DFT results

* P42/nmc tetragonal modification of HfO₂, clamped to the polar phase's (101) plane at +3% biaxial strain, in its own lowest orientation: DFT (LDA) (remark: the same calculation in r2SCAN+rVV10 missed its lab check; the tetragonal cell is distorted, and is tetragonal only on average) average clamped static dielectric constant 26.2, static permittivity normal to the film at fixed strain, with its fourfold axis at about 45° to the film's normal 23.7, minimum principal static dielectric constant (clamped, constant strain) 18.9, middle eigenvalue of the static dielectric tensor at fixed strain 27.2, maximum principal value of the clamped static dielectric tensor (constant strain) 32.4